First-principles data

formula	symmetry	system	theory	remark	result
epitaxial Al0.25Ga0.75N on GaN(0001) with no misfit strain relaxation	-	N atom (bonded to 1 Al at 1.89 Å and 3 Ga at 1.95 to 1.96 Å; 3.3 Å from the defect's centre; 4.1 Å into the Al0.25Ga0.75N from the interface at the N face (000-1) of GaN) at an N vacancy (charge 0; spin moment 1 μB; 4.1 Å into the Al0.25Ga0.75N from the interface at the N face (000-1) of GaN) in a stack	r2SCAN ΔSCF on HSE06 geometries	atoms' shifts narrowly missed their lab check; one small model of the interface; the alloy is an ordered stand-in; the mean of any spin-split line	N 1s core-level shift relative to the same atom in the defect-free structure -0.18 eV
a-In-Ga-O (cation ratio In:Ga = 1:2)	-	O atom (bonded to 3 In and 1 Ga; 3.73 Å from the defect) at an O vacancy (charge +2; the missing O was bonded to 2 In and 2 Ga; nearest metals In at 2.0 Å, Ga at 2.3 Å, Ga at 2.4 Å, In at 2.5 Å and In at 3.5 Å)	r2SCAN meta-GGA	not checked against measurements; a learned potential made the glass; without the cell's charged background, about 0.2 eV higher per unit of positive charge; with the core hole its sign may differ	initial-state contribution to the O 1s binding energy shift from the average over O atoms in the defect-free film -0.18 eV; initial-state O 1s core-level binding energy shift relative to the same atom in the defect-free structure 0.05 eV
N on Te's site beside N on Te's site in the same plane in free-standing monolayer 2H-MoTe2	-	-	rev-vdW-DF2	not checked against measurements	binding energy of the complex for neutral pair from neutral constituents (energy cost of separating the pair) 0.24 eV
C-type scandium(III) oxide	-	nitrogen–vacancy defect pair (NO–VSc), most stable configuration of each charge state	DD-r2SCAN	not checked against measurements	relaxation volume ΔV_rel of the +1 charge state, Fermi energy at the valence band edge 0.5 Å³; V_rel (q = +1, EF = CBM) 1.8 Å³
alpha-Al2O3	R-3c	interstitial Mo, net spin 1 μB at charge -1 and 0 μB at charge -2	HSE06 hybrid DFT	one charge is never the lowest (negative U); such barriers missed their lab check, and real ones can be far lower	classical thermal barrier for electron capture from the 1D configuration-coordinate model, starting charge state -1 0.03 eV; nonradiative electron capture barrier in the Marcus approximation, charge state -1 before capture 0.03 eV
amorphous In-Ga-Zn-O (In:Ga:Zn = 3:1:1)	-	O atom (of those within 4 Å) whose 1s level changes most at an O vacancy (charge 0)	LAK with a full core hole on r2SCAN geometries	such values missed their lab check; a learned potential made the glass; some sites may ionize in a larger cell; some sites aren't minima in HSE06; some sites include a lasting rearrangement of the glass	O K-edge XAS onset shift vs. the same atom without the defect (mean of 31 sites) -0.35 eV; O K-edge absorption onset shift relative to the same atom without the defect, minimum over 31 sites -1.07 eV; chemical shift of the O K absorption edge onset relative to the same atom with no defect (top of the range over 31 sites) 0.19 eV; 1σ spread in the O K-edge onset shift across 31 sites 0.27 eV; avg. O K-edge XAS ΔE_onset (3 sites bonded to 2 In + 1 Ga, ref. same atom without defect) -0.46 eV; per-atom defect-induced shift of the O K-edge onset, averaged over the 3 O sites coordinated by 2 In, 1 Ga and 1 Zn -0.29 eV
zinc-blende aluminium arsenide	-	interstitial fluorine atom (F_i), q = -1	PBEsol (partly with r2SCAN force constants) + T-matrix	not checked against measurements; the defect's scattering is probably a little low; a charged defect's resonance can depend on the cell's size	lowest phonon scattering resonance frequency (sharp or broad) from phase-shift analysis 1.8 THz
amorphous In-Ga oxide (In:Ga = 1:1)	-	Ga atom (bonded to 4 O at 1.82 to 1.90 Å), defect-free, quenched sample 7	r2SCAN meta-GGA	such values missed their lab check; a learned potential made the glass	C_Q(⁷¹Ga) -14.4 MHz; asymmetry ηQ of the quadrupole coupling tensor 0.79